Computed values

## gas-phase dissociation WF5(OiPr) → WF5 + OiPr
r²SCAN-D4//ωB97X-D3(BJ) results
remark: not checked against measurements
bond dissociation energy at 0 K: 4.22 eV

## heavily lanthanum-doped β-Ga2O3 (C2/m) with dopants occupying 4.17% of the gallium sites (1.6×10²¹ atoms/cm³), periodic array of neutral dopants, site beside 6 O, at the undoped r2SCAN lattice, a competing form, moved to the site beside 4 O, site symmetry m
r2SCAN results
remark: not checked against measurements
energy relative to the preferred form with site symmetry m: 0.55 eV
mean nearest-neighbor distance of La: 2.170 Å
shortest nearest-neighbor distance of La: 2.156 Å
longest nearest-neighbor distance of La: 2.208 Å
displacement of La from the lattice site: 0.05 Å

## O2 adsorbed on diamond(100)-(2×1), with one H on each dimer atom, coverage 0.99 per nm², intact
r²SCAN+rVV10 results
remark: not checked against measurements
adsorption energy (negative if bound): -0.11 eV

## β-Si3N4(0001) with 6.0 OH/nm² and 6.0 NH/nm², reaction O-H* + MoF6 → O-MoF5* + HF, A = 1.50 nm², P = 10 Pa
transition-state theory on HSE06-D3(BJ)//r²SCAN+rVV10 results
remark: r2SCAN+rVV10 missed its lab check on sticking probabilities; includes a surface proton's move; the slab has a lower form
log10 of the net rate per site in s⁻¹, ignoring competing reactions (150 °C): -6.1
log10 of the net rate per site in s⁻¹, ignoring competing reactions (250 °C): -4.9
log10 of the net rate per site in s⁻¹, ignoring competing reactions (350 °C): -4.1
log10 of the net rate per site in s⁻¹, ignoring competing reactions (450 °C): -3.5